According to r2SCAN+D3(BJ), ZrNb2MoS8 [Pmm2] (remark: doubtful: two programs disagree under rVV10) has a density of states within about 0.4 eV of the Fermi energy of 0.388 states/eV per atom.